{"compound": "an O vacancy in amorphous InGaZnO4 (cooled at 270 K/ps)", "system": "168-atom sample no. 4", "method": "DD-PBE0", "remark": "a learned potential made the glass; not checked against measurements; corrected for the glass's own relaxation", "effective long-range hopping barrier with the deepest site as energy zero, charge +2 [eV]": 1.85}
{"compound": "an O vacancy in amorphous In-Ga-Zn oxide (In:Ga:Zn = 2:1:3)", "system": "162-atom sample no. 7", "method": "HISS", "remark": "a learned potential made the glass; not checked against measurements", "effective long-range hopping barrier with the deepest site as energy zero, charge +2 [eV]": 1.91}
{"compound": "an O vacancy in amorphous In-Zn oxide (In:Zn = 1:5)", "system": "150-atom sample no. 5", "method": "r²SCAN", "remark": "a learned potential made the glass; not checked against measurements", "effective long-range hopping barrier with the deepest site as energy zero, charge +2 [eV]": 1.33}
{"compound": "an O vacancy in amorphous Ga-Zn oxide (Ga:Zn = 5:1)", "system": "174-atom sample no. 7", "method": "HISS", "remark": "a learned potential made the glass; not checked against measurements; the highest saddle's energy is only estimated", "effective long-range hopping barrier with the deepest site as energy zero, charge +2 [eV]": 1.45}
{"compound": "H at an interstitial site in amorphous In-Ga oxide (In:Ga = 1:1 at. ratio)", "system": "180-atom sample no. 1", "method": "HISS", "remark": "a learned potential made the glass; the activation energy is too high, to judge by measurements; the highest saddle's energy is only estimated", "effective long-range hopping barrier with the deepest site as energy zero, charge +1 [eV]": 1.71}
{"compound": "vacant O site in amorphous In–Ga–Zn oxide (In:Ga:Zn = 4:2:3)", "system": "168-atom sample no. 5", "method": "DD-PBE0", "remark": "a learned potential made the glass; not checked against measurements", "effective long-range hopping barrier with the deepest site as energy zero, charge +2 [eV]": 1.61}
{"compound": "V_O defect in amorphous Ga-Zn oxide, Ga/Zn = 1/1", "system": "162-atom sample no. 8", "method": "r²SCAN", "remark": "a learned potential made the glass; not checked against measurements", "effective long-range hopping barrier with the deepest site as energy zero, charge +2 [eV]": 2.27}
{"compound": "V_O defect in amorphous In-Zn oxide, In/Zn = 1/1", "system": "162-atom sample no. 1", "method": "HISS", "remark": "a learned potential made the glass; not checked against measurements; corrected for the glass's own relaxation", "effective long-range hopping barrier with the deepest site as energy zero, charge +2 [eV]": 1.37}
{"compound": "an O vacancy in amorphous Ga2O3", "system": "180-atom sample no. 4", "method": "DD-PBE0", "remark": "a learned potential made the glass; not checked against measurements; corrected for the glass's own relaxation; a lower path may be missing", "effective long-range hopping barrier with the deepest site as energy zero, charge +2 [eV]": 1.72}
{"compound": "an O vacancy in amorphous Ga-Zn oxide (Ga:Zn = 1:2)", "system": "156-atom sample no. 1", "method": "HISS", "remark": "a learned potential made the glass; not checked against measurements", "effective long-range hopping barrier with the deepest site as energy zero, charge +2 [eV]": 1.71}
{"compound": "H at an interstitial site in amorphous In-Ga oxide (In:Ga = 2:1 at. ratio)", "system": "180-atom sample no. 5", "method": "HSE06 (relaxed in HSE06)", "remark": "a learned potential made the glass; the activation energy is too high, to judge by measurements", "effective long-range hopping barrier with the deepest site as energy zero, charge +1 [eV]": 1.21}
{"compound": "H at an interstitial site in amorphous In-Zn oxide (In:Zn = 2:1 at. ratio)", "system": "168-atom sample no. 5", "method": "HISS", "remark": "a learned potential made the glass; the activation energy is too high, to judge by measurements", "effective long-range hopping barrier with the deepest site as energy zero, charge +1 [eV]": 1.46}
{"compound": "interstitial H in a non-crystalline In-Ga-Zn mixed oxide (In:Ga:Zn = 4:1:1 by moles of metal)", "system": "174-atom sample no. 7", "method": "HSE06 (relaxed in HSE06)", "remark": "a learned potential made the glass; the activation energy is too high, to judge by measurements; corrected for the glass's own relaxation", "effective long-range hopping barrier with the deepest site as energy zero, charge +1 [eV]": 1.15}
{"compound": "V_O defect in amorphous In-Ga oxide, In/Ga = 3/1", "system": "180-atom sample no. 6", "method": "HSE06 (relaxed in HSE06)", "remark": "a learned potential made the glass; not checked against measurements; corrected for the glass's own relaxation", "effective long-range hopping barrier with the deepest site as energy zero, charge +2 [eV]": 1.29}
{"compound": "V_O defect in amorphous Ga-Zn oxide, Ga/Zn = 2/1", "system": "mean over samples", "method": "HISS", "remark": "a learned potential made the glass; not checked against measurements", "effective long-range hopping barrier with the deepest site as energy zero, charge +2 [eV]": 1.89}
{"compound": "vacant O site in amorphous In–Ga–Zn oxide (In:Ga:Zn = 3:2:1)", "system": "174-atom sample no. 6", "method": "HSE06", "remark": "a learned potential made the glass; not checked against measurements", "effective long-range hopping barrier with the deepest site as energy zero, charge +2 [eV]": 1.48}
{"compound": "interstitial H in a non-crystalline In-Ga-Zn mixed oxide (In:Ga:Zn = 2:3:1 by moles of metal)", "system": "mean over samples", "method": "HSE06 (relaxed in HSE06)", "remark": "a learned potential made the glass; the activation energy is too high, to judge by measurements", "effective long-range hopping barrier with the deepest site as energy zero, charge +1 [eV]": 1.44}
{"compound": "H at an interstitial site in amorphous In-Ga oxide (In:Ga = 1:2 at. ratio)", "system": "180-atom sample no. 7", "method": "HSE06", "remark": "a learned potential made the glass; the activation energy is too high, to judge by measurements", "effective long-range hopping barrier with the deepest site as energy zero, charge +1 [eV]": 1.32}
{"compound": "vacant O site in amorphous In–Ga–Zn oxide (In:Ga:Zn = 1:2:1)", "system": "mean over samples", "method": "HSE06", "remark": "a learned potential made the glass; not checked against measurements", "effective long-range hopping barrier with the deepest site as energy zero, charge +2 [eV]": 1.56}
{"compound": "interstitial H in amorphous In-Ga-Zn oxide (In:Ga:Zn = 2:1:1)", "system": "171-atom sample no. 8", "method": "HISS", "remark": "a learned potential made the glass; the activation energy is too high, to judge by measurements", "effective long-range hopping barrier with the deepest site as energy zero, charge +1 [eV]": 1.67}
{"compound": "interstitial H in amorphous In-Ga-Zn oxide (In:Ga:Zn = 1:1:2)", "system": "162-atom sample no. 1", "method": "HSE06 (relaxed in HSE06)", "remark": "a learned potential made the glass; the activation energy is too high, to judge by measurements", "effective long-range hopping barrier with the deepest site as energy zero, charge +1 [eV]": 1.35}
{"compound": "a-In₂O₃ with interstitial H", "system": "180-atom sample no. 1", "method": "DD-PBE0", "remark": "a learned potential made the glass; the activation energy is too high, to judge by measurements", "effective long-range hopping barrier with the deepest site as energy zero, charge +1 [eV]": 1.20}
{"compound": "H at an interstitial site in amorphous Ga-Zn oxide (Ga:Zn = 1:5 at. ratio)", "system": "150-atom sample no. 7", "method": "HSE06 (relaxed in HSE06)", "remark": "a learned potential made the glass; the activation energy is too high, to judge by measurements", "effective long-range hopping barrier with the deepest site as energy zero, charge +1 [eV]": 1.41}
{"compound": "interstitial H in a non-crystalline In-Ga-Zn mixed oxide (In:Ga:Zn = 2:1:2 by moles of metal)", "system": "mean over samples", "method": "DD-PBE0", "remark": "a learned potential made the glass; the activation energy is too high, to judge by measurements", "effective long-range hopping barrier with the deepest site as energy zero, charge +1 [eV]": 1.37}
{"compound": "vacant O site in amorphous In–Ga–Zn oxide (In:Ga:Zn = 1:3:2)", "system": "168-atom sample no. 2", "method": "HISS", "remark": "a learned potential made the glass; not checked against measurements", "effective long-range hopping barrier with the deepest site as energy zero, charge +2 [eV]": 2.21}
{"compound": "interstitial H in a non-crystalline In-Ga-Zn mixed oxide (In:Ga:Zn = 5:1:3 by moles of metal)", "system": "mean over samples", "method": "HSE06", "remark": "a learned potential made the glass; the activation energy is too high, to judge by measurements", "effective long-range hopping barrier with the deepest site as energy zero, charge +1 [eV]": 1.52}